Simulation summary

Within HSE06 (relaxed in HSE06), the H_O defect, a single H in place of O, in a-InGaZnO4 (remark: a learned potential made the glass; not checked against measurements; leaves out levels buried in the valence band; some of its traps are shallow in r2SCAN, and may ionise in a larger cell) is found to have a site-to-site spread (SD) of the occupied defect Kohn-Sham eigenvalue, charge state -1 of 0.34 eV.